{"formula": "Ga2MgS3Te", "sg": "P1, no. 1", "xc": "DFT (LDA)", "volume [Å³/atom]": 23.5}